Calculated properties

formula, system, functional, remark, E_elec(products) − E_elec(reactants) [eV], reaction free energy at 200 °C with each gas at 1 bar [eV], reaction free energy at 300 °C with each gas at 1 bar [eV], reaction free energy at 400 °C with each gas at 1 bar [eV]
reaction Ru(hfac)2(CO)2(g) + 12 O3(g) + 5 H2(g) → Ru(s) + 6 CO2(g) + 6 CO(g) + 12 O2(g) + 12 HF(g), hfac: hexafluoroacetylacetonate, r2SCAN+rVV10//rev-vdW-DF2, "this method missed its lab check, putting depositions too far uphill", -44.12, -57.45, -60.26, -63.03
reaction Pt(acac)2(g) + 2 AlH3(N(CH3)3)(g) → Pt(s) + 2 AlH2(acac)(g) + 2 N(CH3)3(g) + H2(g), acac: acetylacetonate, r2SCAN+rVV10//rev-vdW-DF2, "this method missed its lab check, putting depositions too far uphill", -3.83, -5.39, -5.68, -5.97
reaction Zr(CH3)2Cp2(g) + 2/3 Si3H8(g) → ZrSi2(s) + CpH(g) + 7/2 C2H4(g) + 2/3 H2(g), -, rev-vdW-DF2, "this method missed its lab check, putting depositions too far uphill", 0.81, -1.35, -1.82, -2.27
reaction 2 MoCl4(g) + 8/3 NH3(g) → Mo2N(s) + 5/6 N2(g) + 8 HCl(g), -, rev-vdW-DF2, "this method missed its lab check, putting depositions too far uphill", 2.04, -1.01, -1.48, -1.96
reaction 1/3 [CuI]3(g) + 1/2 H2(g) → Cu(s) + HI(g), -, r2SCAN+rVV10//rev-vdW-DF2, "this method missed its lab check, putting depositions too far uphill", 0.02, -0.07, -0.08, -0.09
the reaction 5 MoOCl4(g) + 8 SiH4(g) → Mo5Si3(s) + 5 SiCl4(g) + 11 H2(g) + 5 H2O(g), -, RPBE//rev-vdW-DF2, "this method missed its lab check, putting depositions too far uphill", -13.43, -16.82, -17.61, -18.42
reaction 2 Hf(N(CH3)2)4(g) + SiHCl3(g) → Hf2Si(s) + 8 CH3NCH2(g) + 3 H2(g) + 3 HCl(g), -, RPBE//rev-vdW-DF2, "this method missed its lab check, putting depositions too far uphill", 11.47, 2.79, 1.27, -0.27
reaction Co(iPr-amd)2(g) + 2 SiH4(g) → CoSi2(s) + 2 CH3CH(CH3)NCCH2(g) + 2 CH3CN(g) + C2H4(g) + 7 H2(g), "iPr-amd: N,N'-diisopropylacetamidinate", r2SCAN+rVV10//rev-vdW-DF2, "this method missed its lab check, putting depositions too far uphill", 5.87, -1.51, -2.81, -4.12
reaction Ti(N(CH3)2)2Cl2(g) + 1/2 [AlCl3]2(g) + 5/2 H2(g) → TiAl(s) + HN(CH3)2(g) + CH3NCH2(g) + 5 HCl(g), -, RPBE//rev-vdW-DF2, "this method missed its lab check, putting depositions too far uphill", 7.02, 4.85, 4.43, 4.00
the reaction 3 Al(C2H5)3(g) + Ni(CH2CHCH2)2(g) → NiAl(s) + 2 Al(CH2CHCH2)(C2H5)2(g) + 5 C2H4(g) + 5/2 H2(g), -, rev-vdW-DF2, "this method missed its lab check, putting depositions too far uphill", 2.23, -1.73, -2.42, -3.11
the reaction Cu(dmap)2(g) + 3 AlH(CH3)2(g) → CuAl(s) + 2 Al(CH3)3(g) + 2 Hdmap(g) + 1/2 H2(g), "Hdmap: 1-dimethylamino-2-propanol, dmap: 1-dimethylamino-2-propoxide", optB88-vdW//rev-vdW-DF2, "this method missed its lab check, putting depositions too far uphill", -2.96, -3.01, -3.07, -3.13
reaction ZrSi2(s) + SiCl4(g) → 3 Si(s) + ZrCl4(g), -, optB88-vdW//rev-vdW-DF2, "this method missed its lab check, putting depositions too far uphill", -0.98, -1.11, -1.14, -1.17
reaction 1/2 [RuCl2(CO)3]2(g) + 7 AlH3(N(CH3)3)(g) → RuAl6(s) + AlHCl2(g) + 7 N(CH3)3(g) + 3 CO(g) + 10 H2(g), -, RPBE//rev-vdW-DF2, "this method missed its lab check, putting depositions too far uphill", -2.64, -11.44, -13.13, -14.83
reaction Rh(CH2CHCH2)3(g) + 9/4 chd(g) → Rh(s) + 15/4 C6H6(g) + 21/4 H2(g), "chd: 1,3-cyclohexadiene", optB88-vdW//rev-vdW-DF2, "this method missed its lab check, putting depositions too far uphill", -1.45, -5.63, -6.29, -6.97
reaction 65/3 CuAl2(s) + Cu(hfac)(cod)(g) → 2/3 Al2O3(s) + 13/3 Al4C3(s) + 2 AlF3(s) + 68/3 CuAl(s) + 13/2 H2(g), "cod: 1,5-cyclooctadiene, hfac: hexafluoroacetylacetonate", optB88-vdW//rev-vdW-DF2, "this method missed its lab check, putting depositions too far uphill", -32.49, -35.37, -35.60, -35.85
reaction 1/2 [CoCl2]2(g) + 2/3 SiH3CH3(g) → Co(s) + 2/3 SiCl3CH3(g) + H2(g), -, RPBE//rev-vdW-DF2, "this method missed its lab check, putting depositions too far uphill", -1.93, -1.98, -1.98, -1.99